Computed values

At the PBEsol level, Al2BAs3 (space group P3m1) (biaxially strained by +3% in the (0001) plane, cell otherwise fixed) shows an E(ε) − E(0) of 19.45 meV/atom and a mean in-plane stress (negative in compression) of 4.966 GPa.
According to PBEsol, HfZr5N6 (space group P4/mmm) has an E_f of -1.93 eV/atom.
At the PBEsol level, CdHg5Se2Te4 (space group C2) shows a transverse elastic wave velocity in the polycrystal of 1.356 km/s and an elastic Debye temperature θ_D of 142.5 K.
At the PBEsol level, MoNiGe (space group Imma) shows an E_f of -0.20 eV/atom.
At the HSE06 level, Al4AsSb3 (space group P3m1) (uniaxially strained by +3% along [0001]) shows a calculated E_g^dir of 0.903 eV.
At the PET-OMat-S (machine-learned potential) level, Y2LuAuZn2 (space group P-3m1) (remark: without LO-TO splitting) shows a top zone-centre optical mode of 167 cm-1.
According to HSEsol, WMoSiGe3 (space group Cm) (uniaxially strained by +1% along [100]) has a N(E) within ~0.2 eV of E_F of 0.082 states/eV per atom, an E(ε) − E(0) of 1.948 meV/atom and a uniaxial stress (tension positive) of 4.362 GPa.
At the PBEsol level, BeZn5S3Te3 (space group P3m1) (remark: doubtful: the gap is so narrow that the bands may be inverted) shows a m_e* of 0.14 m₀.